HSE06@PBE gives ordered AsSbSe0.5Te2.5 (space group Pm, No. 6) (remark: doubtful: the k-points may have missed a band edge, or a crossing of bands) a theoretical direct band gap of 0.389 eV.